{"formula": "sinoite (Si2N2O)", "case": "point defect Zn_Si, charge -1, spin 1/2, about C1 symmetry, nucleus: O with 2 Si at 1.62 to 1.63 Å, 2.71 Å from the atom with the most spin", "xc": "HSE06", "principal ¹⁷O hyperfine value (smallest in size) [MHz]": -0.07, "principal ¹⁷O hyperfine value (middle in size) [MHz]": -0.19, "principal ¹⁷O hyperfine value (largest in size) [MHz]": -13.2, "core-polarization part of the isotropic ¹⁷O hyperfine coupling [MHz]": 3.32}